## Ta2Nb3N5 [P-6m2], (0001) plane strained biaxially by -0.75%
PET-OMat-S (machine-learned potential) results
E_strain: 3.024 meV per atom
avg. in-plane stress (+ = tension): -5.861 GPa

## Hf2N [P42/mnm], (001) plane strained biaxially by +0.75%
PET-MAD-S 1.6 (machine-learned potential) results
E_strain: 2.098 meV per atom
avg. in-plane stress (+ = tension): 2.905 GPa

## Bi3SbSeTe5 [Cm], (100) plane strained biaxially by -1%
GFN1-xTB (tight binding) results
E_strain: 1.144 meV per atom
avg. in-plane stress (+ = tension): -0.622 GPa

## AgP2BiSe6, two-dimensional crystal, biaxial in-plane strain ε = -3%
PET-MAD-S 1.6 (machine-learned potential) results
E_strain: 11.63 meV per atom
avg. in-plane σ2D (tension > 0): -1.655 N/m